formula	space group	case	functional	remark	result
fluorite-type Al2Pt	Fm-3m	Al(Pt)^{×}, in the aluminum-rich limit, using a cell of 24 atoms	PET-OMat-S (machine-learned potential)	-	formation enthalpy 0.04 eV
tungsten chromium silicide (WCr2Si6)	C222	Vac(W)^{×}, cell size N_atoms = 36	GGA-PBEsol	-	mean outward displacement of first-shell atoms from the defect site -0.092 Å; maximum host-atom displacement Δr_max 0.141 Å
rutile-type ZrO2	-	Ge(Zr), sublattice concentration 1/8	GGA-PBE	doubtful: it includes the strain energy of another functional's geometry	substitutional energy 6.22 eV
211 MAX phase AlNb2C	-	Vac(Nb)^{×}, cell size N_atoms = 32	GGA-PBE	-	mean outward displacement of first-shell atoms from the defect site -0.004 Å; maximum host-atom displacement Δr_max 0.079 Å
platinum lithium silver hydride (Pt2LiAg3H4)	C2	-	SCAN	doubtful: it includes the strain energy of another functional's geometry	formation enthalpy -0.07 eV per atom
ordered Ta0.5Nb0.5P	Imm2	Hf(Nb), 11.1% Hf-doped, -2% (001) epitaxial strain ({001} in tetragonal indexing)	WC	-	calculated HOMO-LUMO gap 0.000 eV
tungsten tin selenide (WSnSe4)	P-6m2	-	PBE+D3(BJ)	-	N(E) within ~0.4 eV of E_F 0.301 states/eV per atom
ZnBi2Se4	R-3m	sheet, 2 layers	PBE+D3(BJ)	-	ionization energy 5.28 eV